DFT results

α-CV₂, (110) surface plane, slab thickness = 3.5 Å; HSE06 hybrid DFT; electron work function: 3.5 eV
La₃ZnIn₂ (P3̄m1), (101̄0) surface plane, slab thickness = 9.4 Å; HSE06 hybrid DFT; density of states N(E) averaged over approximately E_F ± 0.2 eV: 0.674 states/eV per atom
Sn₃Si₂ (Imm2); GGA-PBEsol; formation energy: 0.1 eV per atom
Ti4CrN5 (R-3m), neutral Cr vacancy, 40-atom cell; GGA-PBEsol; density of states N(E) averaged over approximately E_F ± 0.4 eV: 0.409 states/eV per atom; spin polarisation in the vicinity of the Fermi level: 0.34 %; net spin magnetic moment per cell: 5.133 Bohr magnetons; maximum spin magnetic moment on a single atom: 1.739 Bohr magnetons
YFBr2 (P63/mmc), sheet, 1 layer; HSE12s; calculated band gap: 5.3 eV
Al₇As₃Sb₄ (R3m), Se(As) defect (site 2 of 3), 1 out of 12; mTASK; calculated largest E_g near the Fermi energy: 1.280 eV; calculated gap between the highest occupied and lowest unoccupied levels: 0.000 eV
IrGe₄ (P3₁21), Ag(Ge) defect (site 1 of 3), 1 out of 24; GGA-PBEsol; density of states N(E) averaged over approximately E_F ± 0.4 eV: 0.285 states/eV per atom
Mg₂SeI₂ (P3̄m1), freestanding sheet, 1-layer-thick film; SevenNet-l3i5+D3(BJ) (machine-learned potential); formation energy: -1.3 eV per atom
Ta₂W₉Mo (P3̄m1); SOGGA (remark: doubtful: it includes the strain energy of another functional's geometry); formation energy: -0.1 eV per atom
Ir5Sn7 (I4mm); DFT-LDA; density of states N(E) averaged over approximately E_F ± 0.4 eV: 0.394 states/eV per atom
VPt₄ (C2/m), W(V) defect, 1 out of 6; r2SCAN meta-GGA; cell length a: 8.766 Å; b: 3.864 Å; c-axis length: 6.199 Å; average distance from the impurity site to the 12 nearest atoms: 2.754 Å; volume change per atom: 0.552 %
La₅In₂As (I4/mcm), neutral V(La) defect (14-fold site), 32-atom supercell, elemental reference states; MACE-MPA-0 (machine-learned potential); ΔE_f: 1.9 eV
V₂MoCr (Fm3̄m), neutral Vac(V) defect, 32-atom supercell, elemental reference states; HSE06 hybrid DFT (remark: doubtful: it includes the strain energy of another functional's geometry); ΔE_f: 3.9 eV
AuAlS₂ (C2/c); GGA-PBEsol; lowest zone-centre optic mode frequency (negative when imaginary): 54.66 1/cm
Ag4Zn (C2/m), In substituting for Zn, 1 in 7; r2SCAN meta-GGA; density of states N(E) averaged over approximately E_F ± 0.4 eV: 0.252 states/eV per atom
AgVF₆ (C2/m), neutral Vac(Ag) defect, simulation box of 32 atoms; DD-RSH-CAM; net spin magnetic moment per cell: 1 Bohr magnetons
Zr₂Al₃ (P4/m), (110) surface plane, slab thickness = 14.0 Å; r2SCAN meta-GGA; density of states N(E) averaged over approximately E_F ± 0.2 eV: 0.624 states/eV per atom
Ba₂PtCuZn₆ (R3̄m); r2SCAN meta-GGA; volume: 22 Å3/atom
Hf2Ge (I4/mcm), Fe substituting for Ge, 1 in 8; HSE06 hybrid DFT; density of states N(E) averaged over approximately E_F ± 0.4 eV: 0.566 states/eV per atom
NbVMo₃ (C2/c), Ti(Mo) defect (next to 7 Mo, 6 Nb and 1 V), 1 out of 18; r²SCAN+rVV10; density of states N(E) averaged over approximately E_F ± 0.4 eV: 0.698 states/eV per atom
CaBiSbO₄ (C2/m); GGA-PBEsol; volume: 16 Å3/atom
TiWMoAl (F4̄3m), neutral V(W) defect, 32-atom supercell, elemental reference states; HSE06 hybrid DFT (remark: doubtful: it includes the strain energy of another functional's geometry); ΔE_f: 1.6 eV
KMgSbBr₄Cl₂ (C2); PBEsol+D3(BJ) (remark: doubtful: it relaxed to a cell whose proportions differ from the given one's by over 8%); volume: 29 Å3/atom
PtAu₄Ag (Cmc2₁), (010) surface plane, slab thickness = 14.8 Å; PET-OMAD-S (machine-learned potential) (remark: doubtful: the cells may differ in a second way, such as a distortion that only some of them made, so their differences needn't come from the stated change); γ_surf: 1.1 J/m^2